Formula & Space group & Case & Method & Remark & ΔE$_{sub}$ [eV] \\
\hline
Cu3Au-type Ir$_3$V & - & Pt substituting for Ir (Pt$_{\mathrm{Ir}}$), 1 in 24 & HSE06 hybrid DFT & - & 0.19 \\
ordered Hf$_2$Se$_{0.5}$S$_{0.5}$ & P$\bar{6}$m2 & Cl substituting for S (ClS), 1 in 4 & HSE06 hybrid DFT & - & 2.24 \\
CaPtIn5 & P4/mmm & Cd substituting for In (11-fold site), 1 in 20 & mBEEF & doubtful: it includes the strain energy of another functional's geometry & 0.12 \\
B2 PdCu & Pm-3m & Ge substituting for Cu, 1 in 16 & r²SCAN+SOC & - & -1.87 \\
Ga$_6$ZrMg & P4/mmm & Hg substituting for Ga (HgGa) (site 2 of 2), 1 in 24 & BEEF-vdW & doubtful: it includes the strain energy of another functional's geometry & 0.77 \\
In2AlN3 & P63mc & Ge substituting for Al, 1 in 8 & optB88-vdW & doubtful: it includes the strain energy of another functional's geometry & 3.10 \\
In4Al3As6Sb & Cm & Zn substituting for In (site 1 of 4), 1 in 12 & DFT (PBEsol) & - & 0.44 \\
BiCu$_4$Ag & F$\bar{4}$3m & Pt substituting for Ag (PtAg), 1 in 4 & DFT (PBEsol) & doubtful & -0.21 \\
CuBS$_2$ & I$\bar{4}$2d & Mn substituting for Cu (MnCu), 1 in 8 & PET-OMat-S (machine-learned potential) & - & 0.77 \\
TaSi2 & P3112 & Nb substituting for Si, 1 in 18 & PET-OMAD-S (machine-learned potential) & - & 1.80 \\
ordered Sn$_{0.5}$Ge$_{0.5}$Se$_{0.5}$Te$_{0.5}$ & Cm & P substituting for Se (PSe), 1 in 9 & DFT (PBEsol) & doubtful & 0.82 \\
Al$_2$Ta & Pnma & Mn substituting for Ta (MnTa), 1 in 8 & HSE06 hybrid DFT & - & 0.80 \\
V$_3$Ba$_2$O$_9$ & P2$_1$ & Mo substituting for vanadium (Mo$_{\mathrm{V}}$) (site 2 of 3), 1 in 6 & DFT (PBEsol) & - & 1.68 \\
NaCl-type SnSe & - & Nb substituting for Sn (NbSn), 1 in 16 & DFT (PBEsol) & doubtful & 1.19 \\
CuBC$_4$N$_4$ & P$\bar{4}$3m & Pt substituting for Cu (PtCu), 1 in 4 & PET-OMat-S+D3(BJ) (machine-learned potential) & - & 1.47 \\
AgCuPS4 & I-4 & Ge substituting for P, 1 in 5 & r2SCAN meta-GGA & - & 0.69 \\
CaPd12Sn3 & P4/mmm & Pb substituting for Sn (site 2 of 2), 1 in 6 & DFT (PBEsol) & - & 0.99 \\
stannite-type SnHgCu$_2$Te$_4$ & - & Cr substituting for Sn (CrSn), 1 in 4 & r2SCAN meta-GGA & - & 0.42 \\
Cr$_2$MnSrO$_8$ & P$\bar{3}$ & vanadium substituting for Cr, 1 in 6 & r2SCAN meta-GGA & not the ground state; doubtful & -1.74 \\
AlZnAg$_2$Te$_4$ & I$\bar{4}$ & Sn substituting for Al (SnAl), 1 in 4 & WC & doubtful: it includes the strain energy of another functional's geometry & 0.34 \\
anatase TiO$_2$ & I4$_1$/amd & Se substituting for O (SeO), 1 in 20 & DFT (PBEsol) & - & 5.20 \\
manganese carbonate & #13 & substitutional germanium impurity at the carbon site, substituted fraction x = 1/6 & r2SCAN meta-GGA & not the ground state & 0.99 \\
Ir$_4$Cu$_3$CaO$_{12}$ & Im$\bar{3}$ & Ni substituting for Cu (NiCu), 1 in 6 & r2SCAN meta-GGA & - & -0.58 \\
AlB$_2$ & P6/mmm & Co substituting for Al (CoAl), 1 in 18 & DFT-LDA & doubtful: it includes the strain energy of another functional's geometry & 0.23 \\